First-principles data

PBEsol on HSE06 geometries predicts that N on O's site next to N on O's site in cubic Y2O3 [Ia-3] (charge -1, spin 1/2, about C2 symmetry, nucleus: O with 4 Y at 2.25 to 2.32 Å, 2.99 Å from the atom with the most spin, mean of 2 alike) (remark: this charge is never the stable one) has a Fermi contact hyperfine coupling a_iso of ¹⁷O of -0.93 MHz, a ¹⁷O dipolar hyperfine coupling T (A∥ = a_iso + 2T) of -1.49 MHz, a nuclear quadrupole coupling constant of ¹⁷O of -0.81 MHz and an atomic spin population (Voronoi partitioning) of 0.009 electrons. DD-PBE0 on HSE06 geometries predicts that S on O's site next to S on O's site in wurtzite ZnO [P63mc] (charge +1, spin 1/2, about Cs symmetry, nucleus: O with 4 Zn at 1.93 to 1.99 Å, 3.36 Å from the atom with the most spin, mean of 2 alike) (remark: this charge is never the stable one) has a Fermi contact hyperfine coupling a_iso of ¹⁷O of -8.42 MHz, a ¹⁷O dipolar hyperfine coupling T (A∥ = a_iso + 2T) of -6.71 MHz, a nuclear quadrupole coupling constant of ¹⁷O of -0.62 MHz and an atomic spin population (Voronoi partitioning) of 0.040 electrons. PBEsol on HSE06 geometries gives a N substitutional on O neighboring an Al substitutional on Ge in hexagonal GeO₂ (charge +1, spin 1/2, about C1 symmetry, nucleus: O with 1 N at 1.33 Å and 1 Ge at 1.88 Å, part of the defect, 1.33 Å from the atom with the most spin) a Fermi contact hyperfine coupling a_iso of ¹⁷O of -15.5 MHz, a ¹⁷O dipolar hyperfine coupling T (A∥ = a_iso + 2T) of -51.9 MHz, a nuclear quadrupole coupling constant of ¹⁷O of -11.7 MHz and an atomic spin population (Voronoi partitioning) of 0.305 electrons. r2SCAN on HSE06 geometries gives an O monovacancy neighboring an Al substitutional on Hf in ferroelectric orthorhombic HfO₂ (charge 0, spin 1/2, on the O site with 4 Hf at a mean 2.18 Å, about C1 symmetry, nucleus: O with 4 Hf at 2.12 to 2.32 Å, 4.12 Å from the atom with the most spin) (remark: the electron may be partly the host's own; in a test radical the isotropic part was over 25% off the all-electron value) a Fermi contact hyperfine coupling a_iso of ¹⁷O of -10.9 MHz and a ¹⁷O dipolar hyperfine coupling T (A∥ = a_iso + 2T) of -3.38 MHz. r2SCAN on HSE06 geometries predicts that the Cu interstitial neighboring a C substitutional on O in α-quartz SiO₂ [P3₂21, trigonal] (charge +2, spin 1/2, about C1 symmetry, nucleus: O with 2 Si at 1.68 to 1.69 Å and 1 Cu at 1.86 Å, 2.54 Å from the atom with the most spin) (remark: may be spin-contaminated; in a test radical the isotropic part was over 25% off the all-electron value) has a Fermi contact hyperfine coupling a_iso of ¹⁷O of 10.7 MHz and a ¹⁷O dipolar hyperfine coupling T (A∥ = a_iso + 2T) of 3.57 MHz. r2SCAN on HSE06 geometries predicts that a Hf monovacancy neighboring a P substitutional on Si in hafnon (HfSiO₄) (charge 0, spin 1/2, about C1 symmetry, nucleus: O with 1 Si at 1.70 Å and 1 Hf at 2.36 Å, with the most spin) (remark: this charge is never the stable one; in a test radical the isotropic part was over 25% off the all-electron value) has a Fermi contact hyperfine coupling a_iso of ¹⁷O of -87.9 MHz and a ¹⁷O dipolar hyperfine coupling T (A∥ = a_iso + 2T) of -121 MHz. DD-PBE0 on HSE06 geometries gives C on Al's site next to Mg on Al's site in alpha-Al2O3 [R-3c] (charge +3, spin 3/2, about C1 symmetry, nucleus: O with 3 Al at 1.88 to 2.02 Å, with the most spin) (remark: the ground state is unsure) a Fermi contact hyperfine coupling a_iso of ¹⁷O of -21.0 MHz, a ¹⁷O dipolar hyperfine coupling T (A∥ = a_iso + 2T) of -41.5 MHz, a nuclear quadrupole coupling constant of ¹⁷O of -12.9 MHz and an atomic spin population (Voronoi partitioning) of 0.815 electrons. r2SCAN on HSE06 geometries gives a W substitutional on Hf in HfZrO₄ [Pc, monoclinic] (polar orthorhombic phase, Hf and Zr in alternate (001) planes, charge 0, spin 1, about C1 symmetry, nucleus: O with 1 W at 2.08 Å, 2 Zr at 2.14 to 2.26 Å and 1 Hf at 2.26 Å, 2.08 Å from the atom with the most spin) (remark: in a test radical the isotropic part was over 25% off the all-electron value) a Fermi contact hyperfine coupling a_iso of ¹⁷O of -2.41 MHz and a ¹⁷O dipolar hyperfine coupling T (A∥ = a_iso + 2T) of 2.33 MHz. PBEsol on HSE06 geometries gives a N substitutional on O neighboring a Ga substitutional on Zr in monoclinic ZrO₂ (charge +1, spin 1/2, on the O site with 3 Zr at a mean 2.09 Å, about C1 symmetry, nucleus: O with 1 N at 1.38 Å and 3 Zr at 2.18 to 2.38 Å, 1.38 Å from the atom with the most spin) (remark: this charge is never the stable one) a Fermi contact hyperfine coupling a_iso of ¹⁷O of -5.87 MHz, a ¹⁷O dipolar hyperfine coupling T (A∥ = a_iso + 2T) of -27.8 MHz, a nuclear quadrupole coupling constant of ¹⁷O of -10.0 MHz and an atomic spin population (Voronoi partitioning) of 0.161 electrons. PBEsol on HSE06 geometries gives a Ti substitutional on Mg in MgO (charge +1, spin 1/2, about D4h symmetry, nucleus: O with 1 Ti at 2.09 Å and 5 Mg at 2.12 to 2.14 Å, 2.09 Å from the atom with the most spin, mean of 4 alike) a Fermi contact hyperfine coupling a_iso of ¹⁷O of 2.16 MHz, a ¹⁷O dipolar hyperfine coupling T (A∥ = a_iso + 2T) of -4.46 MHz, a nuclear quadrupole coupling constant of ¹⁷O of 0.88 MHz and an atomic spin population (Voronoi partitioning) of 0.033 electrons. DFT-HSE06 gives a Zn substitutional on Sn neighboring a Zn substitutional on Sn in rutile SnO₂ [P4₂/mnm, tetragonal] (charge -3, spin 1/2, about Cs symmetry, nucleus: O with 1 Sn at 2.10 Å and 2 Zn at 2.15 to 2.21 Å, with the most spin) a Fermi contact hyperfine coupling a_iso of ¹⁷O of -48.2 MHz, a ¹⁷O dipolar hyperfine coupling T (A∥ = a_iso + 2T) of -136 MHz, a nuclear quadrupole coupling constant of ¹⁷O of -14.7 MHz, an asymmetry parameter of the electric-field-gradient (EFG) tensor of 0.34, an atomic spin population (Voronoi partitioning) of 0.946 electrons and a N_s↑ − N_s↓ in the atom's PAW sphere of 0.013 electrons. PBEsol on HSE06 geometries predicts that a Mg substitutional on Ga neighboring an In substitutional on Ga in beta-Ga₂O₃ [C2/m, monoclinic] (charge 0, spin 1/2, on the Ga site with 6 O at a mean 2.00 Å and the Ga site with 6 O at a mean 2.00 Å, about C1 symmetry, nucleus: O with 3 Ga at 1.84 to 1.96 Å, 3.05 Å from the atom with the most spin) has a Fermi contact hyperfine coupling a_iso of ¹⁷O of -3.88 MHz, a ¹⁷O dipolar hyperfine coupling T (A∥ = a_iso + 2T) of -7.12 MHz, a nuclear quadrupole coupling constant of ¹⁷O of 4.26 MHz and an atomic spin population (Voronoi partitioning) of 0.045 electrons.